Calculations on orthorhombic AlB$_{2}$N$_{3}$ (Imm2, orthorhombic) (uniaxial [010] strain of -1%) with r2SCAN meta-GGA yield an atomic volume of 7.2 A^3/atom.

Calculations on tetragonal Zr-Ta-Ru compound ZrTaRu$_{2}$ (P4/mmm, tetragonal) with HSE06 hybrid DFT yield an atomic volume of 16.4 A^3/atom.

With DFT-LDA, we obtain for hexagonal magnesium zinc oxide MgZnO$_{2}$ (P$\bar{6}$m2, hexagonal) (at p = 2 GPa) an atomic volume of 10.7 A^3/atom.

Calculations on rhombohedral In$_{8}$As$_{5}$Sb$_{3}$ (R3m, rhombohedral) with DFT (PBEsol) yield an atomic volume of 30.6 A^3/atom.

With HSE06 hybrid DFT, we obtain for rhombohedral Cu$_{3}$Mg$_{2}$S$_{4}$Te (R3m, rhombohedral) an atomic volume of 21.1 A^3/atom.

With vdW-DF2, we obtain for tetragonal magnesium zinc selenide MgZn$_{4}$Se$_{5}$ (I$\bar{4}$m2, tetragonal) (under biaxial strain of -1.5% in the (001) plane) an atomic volume of 25.7 A^3/atom.

Calculations on tetragonal Hf-Ru-Zn compound Hf$_{2}$RuZn (P4/mmm, tetragonal) with DFT (PBEsol) yield an atomic volume of 17.0 A^3/atom.

With MS-PBEl, we obtain for SrAg2Sn3 (P6/mmm) an atomic volume of 26.4 A^3/atom.

With HSEsol, we obtain for tetragonal Ba-Zn-Al compound BaZn$_{3}$Al$_{4}$ (P4/mmm, tetragonal) an atomic volume of 20.0 A^3/atom.

Calculations on Na2Cu2HfTe4 (C2/m) with r2SCAN meta-GGA yield an atomic volume of 25.7 A^3/atom.

With SevenNet-0 (machine-learned potential), we obtain for monoclinic zirconium vanadium tungsten nitride Zr$_{4}$VWN$_{6}$ (C2/m, monoclinic) (remark: not the ground state) an atomic volume of 11.4 A^3/atom.

Calculations on K3RbBeP2 (R3m) with r2SCAN meta-GGA yield an atomic volume of 33.2 A^3/atom.